[r2SCAN+rVV10] SnWTe₄ (tin tungsten telluride) (No. 10), P = 4 GPa: near-Fermi-level density of states (DOS, window half-width ≈ 0.2 eV) = 0.485 states/eV per atom
[optB88-vdW] HfTi₃O₈ (hafnium titanium oxide) (No. 65), (100) plane strained biaxially by -3%: mh* (harmonic average over directions) = 2.852 m₀
[PBEsol] MoWS₄ (molybdenum tungsten sulfide), two-dimensional (2D) nanosheet, strained +3% along both in-plane axes: lowest Γ-point phonon frequency excluding acoustic modes (imaginary reported as negative) = 135.5 cm⁻¹
[PET-OMat-S (machine-learned potential)] Ge₃N₈Si₃ (No. 146), (10-10) plane strained biaxially by +1%: total energy per atom referenced to zero strain = 2.888 meV per atom, avg. in-plane stress (+ = tension) = 4.283 GPa
[r2SCAN+SOC] ScRuGa₂ intermetallic (No. 225): atomic volume = 15.3 Å³/atom
[rSCAN] Sr₂ZrTiO₆ (strontium zirconium titanium oxide) (No. 225), same cell size and shape as Ba₂ZrTiO₆: calculated E_gap = 2.76 eV
[PBEsol] LiCaSb (lithium calcium antimonide) (No. 129): calculated lowest direct bandgap = 0.788 eV
[PBE] GePd₆Si₂ (No. 174), P = 9 GPa: near-Fermi-level density of states (DOS, window half-width ≈ 0.2 eV) = 0.230 states/eV per atom
[PBE] Li₄MnCo₃O₈ (lithium manganese cobalt oxide) (No. 12): atomic volume = 8.4 Å³/atom
[PBE] Li₂TiWO₆ (lithium titanium tungsten oxide) (No. 146): atomic volume = 10.3 Å³/atom
[HSE03] GeTe, two-dimensional (2D) nanosheet: ionisation energy = 4.11 eV
[LDA] MoNi2Al (Fm-3m): bulk elastic modulus = 232 GPa
[PBEsol] HfZrTi₂O₈ (hafnium zirconium titanium oxide) (No. 89), [110] axis strained by -4.5%, remaining dimensions unchanged: total energy per atom referenced to zero strain = 23.35 meV per atom, uniaxial normal stress (compression negative) = -16.19 GPa
[GFN1-xTB (tight binding)] AlB₇N₈ (No. 44), P = 8 GPa: electron band mass = 1.14 m₀
[PBE+D3(BJ)] TiCl4 (C2/c): length of lattice vector c = 5.940 Å, density ρ = 2.523 g/cm3, mean NN distance = 2.256 Å, lattice angle β of the conventional cell = 90.43 degrees; vs experiment: TiCl4 (P21/c): density 2.06 g/cm³ (solid state)
[PET-OMAD-S+D3(BJ) (machine-learned potential)] Cd₄S₃Se₃Zn₂ (No. 156), +1.5% shear, axes [11-20] and [0001]: total energy per atom referenced to zero strain = 0.281 meV per atom, shear stress τ = 0.246 GPa
[PBE] Sr₃Ru₂O₇ (strontium ruthenium oxide) (No. 139): ΔEf = -1.96 eV per atom
[LAK] CNbSiV (No. 160), same cell size and shape as TiNbCSi: near-Fermi-level density of states (DOS, window half-width ≈ 0.2 eV) = 0.898 states/eV per atom, mean Fermi speed = 3.536 10⁵ m/s
[PBEsol] LiNO₃ (No. 167), uniaxial [11-20] strain of +2.25%: low-frequency dielectric constant = 7.4
[PBE] W₃ZrN₄ (tungsten zirconium nitride) (No. 156): density ρ = 11.42 g/cm3, mean NN distance = 1.994 Å, length of lattice vector a = 3.067 Å, length of lattice vector c = 12.48 Å, average distance from the Zr site to its 4 nearest neighbors = 2.109 Å
[PBEsol] Ta₃RuC₂ (tantalum ruthenium carbide) (No. 194): ΔEf = -0.52 eV per atom
[LDA] PbZn₄S₅ (lead zinc sulfide) (No. 119): mh* (harmonic average over directions) = 0.354 m₀
[PET-MAD-S 1.6 (machine-learned potential)] Li₃Mg₂Bi₂ intermetallic (No. 12): lowest Γ-point phonon frequency excluding acoustic modes (imaginary reported as negative) = 49.47 cm⁻¹
[PET-OMAD-S (machine-learned potential)] F₆O₄PbZr₃ (No. 225), P = 16 GPa: lowest Γ-point phonon frequency excluding acoustic modes (imaginary reported as negative) = 72.47 cm⁻¹